Simulation summary

## orthorhombic BaZrTe$_6$ (space group Amm2, No. 38), neutral native Zr interstitial (Zr$_{i}$), supercell size: 32 atoms, reference: pure elements
LDA results
remark: doubtful: it includes the strain energy of another functional's geometry
defect formation energy: -0.78 eV

## galena (PbS), neutral S-on-Pb antisite (S$_{Pb}$), in the sulfur-rich limit, using a cell of 32 atoms
PET-OMat-S (machine-learned potential) results
defect formation energy: 1.68 eV

## CaCdSi2O6 (space group C2/c), neutral Cd vacancy, 40-atom cell, from the pure elements
LDA results
remark: doubtful: it includes the strain energy of another functional's geometry
defect formation energy: 6.05 eV

## trigonal In$_3$GaSe$_4$ (space group P3m1, No. 156), neutral Se vacancy (V$_{Se}$) (site 2 of 4), supercell size: 32 atoms, reference: pure elements
revPBE+D3(BJ) results
remark: doubtful: it includes the strain energy of another functional's geometry
defect formation energy: 2.26 eV

## trigonal RuCu$_2$Al$_6$ (space group P$\bar{3}$m1, No. 164), neutral Ru vacancy (V$_{Ru}$), supercell size: 36 atoms, reference: pure elements
r²SCAN results
defect formation energy: 1.52 eV

## Li7Sn2 (space group Cmmm), neutral Sn vacancy (next to 14 Li), 36-atom cell, Li-rich
LAK results
remark: doubtful: it includes the strain energy of another functional's geometry
defect formation energy: 0.95 eV

## trigonal WMoSe$_2$Te$_2$ (space group P3m1, No. 156), neutral Mo-on-Te antisite (Mo$_{Te}$) (next to 3 Mo), supercell size: 24 atoms, reference: pure elements
PET-OMat-S (machine-learned potential) results
remark: doubtful: it includes the strain energy of another functional's geometry
defect formation energy: 3.91 eV

## NaCl-type SnTe, neutral Te vacancy (V$_{Te}$), in the tin-rich limit, using a cell of 32 atoms
r²SCAN results
remark: doubtful
defect formation energy: 1.26 eV